First-principles data

Formula, Case, Functional, Remark, ¹⁷O quadrupolar coupling constant C_Q [MHz]
amorphous phase of InGaZnO4 (3 K/ps quench), "O atom (bonded to 4 In; 3.49 Å from the defect) at interstitial H (charge -1; as a hydroxyl; nearest metals Zn at 2.3 Å, Zn at 2.6 Å, Zn at 2.6 Å, In at 2.7 Å and Zn at 2.9 Å)", LAK on r²SCAN geometries, "such values missed their lab check; a learned potential made the glass; metals trap two of the electrons, and in HSE06 such forms are almost never as stable as charge +1; includes a lasting rearrangement of the glass", 2.64